First-principles data

According to hybrid DFT (HSE06), the (110) surface of Mg4AgGa5 (space group P4/mmm) (8.4 Å film) has a calculated band gap of 0.00 eV.
According to vdW-DF-C09, Mg4LaIr2 (space group P42/mnm) has a calculated band gap of 0.00 eV.
According to hybrid DFT (HSE06), the CaTl₃(311) surface (space group #221) (7.2-Å-thick slab) has a calculated band gap of 0.00 eV. In experiments on bulk CaTl3 (Pm-3m), the band gap is 0 eV (a metal, no gap).
According to vdW-DF2, MgIrRhAl (space group F-43m) has a calculated band gap of 0.00 eV.
According to DFT-PBEsol, the La₂AlSi(010) surface (space group #38) (6.7-Å-thick slab) has a calculated band gap of 0.00 eV.
According to hybrid DFT (HSE06), Mg3TiRh4 (space group R-3m) has a calculated band gap of 0.00 eV.
According to hybrid DFT (HSE06), the (010) surface of TlNi3O6 (space group C2/m) (8.4 Å film) has a calculated band gap of 1.38 eV.
At the DFT-PBEsol level, the PtSbAs(001) surface (space group #14) (6.3-Å-thick slab) shows a calculated band gap of 0.00 eV.
According to hybrid DFT (HSE06), K₂SnBr₄ (space group #12) has a calculated band gap of 3.11 eV.
According to MS0, the CaGeSeO₆(112̄0) surface (space group #149) (7.3-Å-thick slab) has a calculated band gap of 2.80 eV.
According to HSE12s, Ta6Nb (space group R-3) has a calculated band gap of 0.00 eV.
According to DFT-PBEsol, the (001) surface of FeCo6Ni5 (space group Immm) (5.2 Å film) has a calculated band gap of 0.00 eV.
According to MS0, a (100) film of TaAsO5 (about 10 Å thick (on the ordered crystal's own axes), with Se for the outermost O) has a calculated band gap of 0.94 eV.
At the r2SCAN+rVV10 level, Co₂Ti₃Ge₄ (space group #12) shows a calculated band gap of 0.00 eV.
At the M05 level, ordered Mg₀.₅Zn₀.₁₂₅Cd₀.₃₇₅Te (space group #5) shows a calculated band gap of 3.52 eV.
According to DFT-PBEsol, Hf2TaFe (space group Fmmm) (remark: doubtful: it relaxed to a cell whose proportions differ from the given one's by over 8%) has a calculated band gap of 0.00 eV.
According to hybrid DFT (HSE06), the (010) surface of CoNi2Te2 (space group Ibam) (20.7 Å film) has a calculated band gap of 0.00 eV.
According to r2SCAN+rVV10, the Pt₂NiAl₄(101̄0) surface (space group #166) (6.0-Å-thick slab) has a calculated band gap of 0.00 eV.
According to HSE12s, LiBaSr3B3N6 (space group R-3m) has a calculated band gap of 3.43 eV.
At the hybrid DFT (HSE06) level, a film, in (111) orientation, of Cu₂P (t ≈ 12 Å, outermost Cu atoms replaced with Pd) shows a calculated band gap of 0.00 eV.
At the hybrid DFT (HSE06) level, a film, in (111) orientation, of Mn₃Sb (t ≈ 9 Å, outermost Mn atoms replaced with Fe) shows a calculated band gap of 0.00 eV.
According to hybrid DFT (HSE06), the CaZn₂Al₂(110) surface (space group #129) (8.3-Å-thick slab) has a calculated band gap of 0.00 eV.
At the hybrid DFT (HSE06) level, Cs2TlVSe4 (space group I-42m) shows a calculated band gap of 2.58 eV.
At the BEEF-vdW level, TiPtSi₂ (space group #31) shows a calculated band gap of 0.00 eV.